DFT results

According to DFT (PBEsol), the (010) orthorhombic In₄GaAsSb₄ surface (space group Imm2) (9.0 Å film) has an ionization potential of 4.54 eV.